First-principles data

1. the reaction Al(CH3CH(CH2)CH3)2(CH3)* → Al(CH3CH(CH2)CH3)2* + CH3* on Al-terminated D023-ZrAl3(110): rev-vdW-DF2 (remark: this method missed its lab check) activation energy from the adsorbed reactant 0.02 eV, apparent activation energy relative to the gas-phase reactant -1.42 eV